Simulation summary

Crystal, Space group, System, Method, Remark, Defect formation energy at mid-gap [eV]
layered perovskite BaLa2In2O7, -, "fluorine replacing oxygen, Wyckoff 8j, (x, y, z) = (0.31, 0.31, 0.29), defect E_f minimized over growth conditions", r2SCAN with HSE06 band edges, -, 0.09
KDyS2, R-3m, "dysprosium vacancy, under the most favorable growth conditions for the defect", r2SCAN+rVV10 with HSE06 band edges, further charges may be stable, 2.64
vysotskite (palladium sulfide), P4_2/m, "oxygen replacing sulfur, under the most favorable growth conditions for the defect", r2SCAN with HSE06 band edges, -, 0.77
Ca3Si8P14, P21/c, "As on P's site, site 4e at 0.41 0.1 0.29, in the growth that favours it most", r2SCAN with HSE06 band edges, -, -0.08
ScAlTeO6, P-31c, "antimony replacing tellurium, under the most favorable growth conditions for the defect", r2SCAN with HSE06 band edges, further charges may be stable, 0.46
Cu2BeSnS4, I-42m, "Sn on Cu's site, in the growth that favours it most", r2SCAN with HSE06 band edges, further charges may be stable, 2.37
KCdSb, P4/nmm, "antimony-on-cadmium antisite defect, under the most favorable growth conditions for the defect", r2SCAN+rVV10 with HSE06 band edges, further charges may be stable, 1.10
Ge7Si25, P1, "carbon replacing germanium, Wyck. 1a, frac. coords. 0.87 0.37 0.75, most defect-favoring growth limit", r2SCAN with HSE06 band edges, -, 2.12